Computed values

amorphous 30.2Ta2O5–28.6Al2O3–41.3TiO2 (mol%) was studied in r²SCAN+rVV10 (remark: a learned potential made the glass), where its density equals 5.46 g/cm³.
Within r²SCAN+rVV10, a-As36Ga28Se36 (remark: a learned potential made the glass) is found to have a density of 4.87 g/cm³.
Within r²SCAN+rVV10, amorphous Si17Te56Se27 (remark: a learned potential made the glass) is found to have a density of 4.685 g/cm³, a Young modulus of 16.374 GPa, an average coordination number of 2.423, a mean bond distance of 2.548 angstrom and an energy of formation of -0.083 eV atom⁻¹.
Within r²SCAN+rVV10, amorphous As27Ge18Se55 (remark: a learned potential made the glass) is found to have a density of 4.320 g/cm³, a Young modulus of 16.378 GPa, an average coordination number of 2.630, a mean bond distance of 2.415 angstrom and an energy of formation of -0.107 eV atom⁻¹.
Within r²SCAN+rVV10, a-Ge8In5Se87 (remark: a learned potential made the glass) is found to have a density of 4.346 g/cm³, a Young modulus of 14.481 GPa, an average coordination number of 2.308, a mean bond distance of 2.416 angstrom and an energy of formation of -0.051 eV atom⁻¹.
amorphous 88.3SiO2-8.4Al2O3-3.4P2O5 (mol%) was studied in r²SCAN+rVV10 (remark: a learned potential made the glass), where its density equals 2.295 g/cm³, its Young modulus equals 68.655 GPa, its average coordination number of the cations equals 4.000, its mean bond distance equals 1.634 angstrom and its energy of formation equals -2.934 eV atom⁻¹.
a-As16Se84 was studied in r²SCAN+rVV10 (remark: a learned potential made the glass), where its density equals 4.294 g/cm³, its Young modulus equals 13.539 GPa and its mean bond distance equals 2.389 angstrom.
Within r²SCAN+rVV10, amorphous 75.8TiO2–20.5Ta2O5–3.7Nb2O5 (mol%) (remark: a learned potential made the glass) is found to have a density of 5.42 g/cm³.
Within r²SCAN+rVV10, amorphous 60.1SiO2–16.8La2O3–13.3Nb2O5–9.8Al2O3 (mol%) (remark: a learned potential made the glass) is found to have a density of 4.00 g/cm³.
Within r²SCAN+rVV10, amorphous Hf63Al19Zr18 oxide (remark: a learned potential made the glass) is found to have a density of 7.958 g/cm³, a Young modulus of 148.002 GPa, an average coordination number of the cations of 6.196, a mean bond distance of 2.073 angstrom and an energy of formation of -3.630 eV atom⁻¹.
Within r²SCAN+rVV10, amorphous 62ZnO–31SiO2–7Al2O3 (mol%) (remark: a learned potential made the glass) is found to have a density of 4.097 g/cm³, a Young modulus of 86.008 GPa, an average coordination number of the cations of 4.209, a mean bond distance of 1.863 angstrom and an energy of formation of -2.308 eV atom⁻¹.
amorphous 51.8HfO2–31.1SiO2–13.5ZrO2–3.6La2O3 (mol%) was studied in r²SCAN+rVV10 (remark: a learned potential made the glass), where its density equals 6.668 g/cm³, its Young modulus equals 124.359 GPa, its average coordination number of the cations equals 5.792, its mean bond distance equals 2.061 angstrom and its energy of formation equals -3.483 eV atom⁻¹.